Computed values

At the r2SCAN level, the titanium silicide Ti$_8$Si (C2/m, #12) shows a B$_0$ of 110 GPa.

According to r2SCAN, the yttrium zirconium nitride Y$_4$ZrN$_5$ (I4/mmm, #139) has a B$_0$ of 183 GPa.

At the r²SCAN+rVV10 level, InAl2P3 (Cc) shows a B$_0$ of 84 GPa.

According to r2SCAN, the rubidium thallium lead oxide Rb$_2$Tl$_2$PbO$_6$ (C2/m, #12) has a B$_0$ of 67 GPa.

According to r2SCAN, the holmium nickel silicide HoNiSi (Pnma, #62) has a B$_0$ of 121 GPa.

At the r2SCAN level, intermetallic Ti$_4$TaAl$_3$ (I4/mcm, #140) shows a B$_0$ of 124 GPa.

According to r2SCAN, the copper mercury cadmium oxide CuHg$_{12}$Cd$_{11}$O$_{24}$ (C2/m, #12) has a B$_0$ of 60 GPa.

At the r²SCAN+U level, the barium zinc vanadium oxide BaZn$_2$V$_2$O$_8$ (P$\bar{3}$, #147) shows a B$_0$ of 72 GPa.

At the r2SCAN level, NaNdO$_8$Se$_2$ (P$\bar{1}$, #2) shows a B$_0$ of 59 GPa.

According to r2SCAN, LiLa8Zn7C8 (Cm) has a B$_0$ of 58 GPa.

At the r²SCAN+rVV10 level, ordered Cs$_{0.75}$K$_{0.25}$ (P6$_3$/mmc, #194) shows a B$_0$ of 2 GPa.

At the r²SCAN+rVV10 level, SbSe$_6$Sn$_3$ (P2$_1$/m, #11) shows a B$_0$ of 28 GPa.